According to r2SCAN+rVV10, perovskite SrTiO3 with 4 La for Sr and 4 Ga for Ti in 8 formula units (one quasi-random cell, stress-free) (remark: not checked against measurements) has a ΔE$_f$ w.r.t. 0.5 SrTiO$_3$ + 0.5 LaGaO$_3$ (both perovskite) of 15.6 meV per formula unit.